Q: What does r2SCAN meta-GGA give for an added oxygen atom in amorphous W2N (energetically preferred site, mean of the cells) (remark: a learned potential made the glass)?
A: The distance from O to the nearest host atom is 2.01 Å and the coordination number of O is 4.